When a surface O atom (bonded to H and 2 Ga; donating an H bond to O; 1.7 Å below the surface's top heavy atom; one of 8 alike) of hydroxyl-covered β-Ga$_{2}$O$_{3}$(010) slab with 5.8 terminal and 5.8 bridging OH per nm² of surface is calculated with PBEsol ΔSCF on r²SCAN+rVV10 geometries (remark: its lab check passed, but had no case like this), the O 1s binding energy (referenced to the vacuum level, calibrated to one measured line) is 536.85 eV and the O 1s BE shift from the substrate signal is 1.08 eV.